Computed values

r²SCAN run on ordered CdSe0.25Te0.75 [Pmm2], -3% equibiaxial strain in (100) finished: lattice constant a = 4.707 Å, lattice constant b = 8.865 Å, lattice constant c = 6.238 Å, density = 5.814 g/cm³, mean distance to the nearest neighbour = 2.724 Å, shortest distance from Te to its first shell of neighbours = 2.786 Å
r²SCAN run on ZrTi7N4 [Cm] finished: density of states within about 0.4 eV of the Fermi level = 0.463 states/eV per atom
GGA-PBE run on 4H-strontium manganese trioxide [P6_3/mmc], -3% equibiaxial strain in (0001) (remark: not the ground state) finished: largest spin moment on one atom = 2.653 μB, energy relative to the unstrained cell = 19.92 meV/atom, mean in-plane stress, positive in tension = -8.996 GPa [measured: unstrained SrMnO3 (cubic, Pm-3m): ordered moment = 2.6 μB (for Mn, 77 K)]
GGA-PBEsol run on Co4B3 [C2/c], 2.5 GPa finished: volume = 8 Å³/atom
SevenNet-l3i5 (machine-learned potential) run on Zr3Mo3GaSn [R3] finished: lowest optical phonon at the zone centre (negative if imaginary) = 106.4 cm⁻¹
rev-vdW-DF2 run on PbWSe4 [P2/m] finished: formation energy = -0.2 eV/atom
PBE0 run on ordered Mg0.75Zn0.25O [Cmmm] finished: calculated smallest direct gap = 6.008 eV
CHGNet 0.3.0 (machine-learned potential) run on CaF2-type cobalt disilicide, +2.4% [111] uniaxial strain finished: energy relative to the unstrained cell = 1.998 meV/atom, uniaxial stress, positive in tension = 2.131 GPa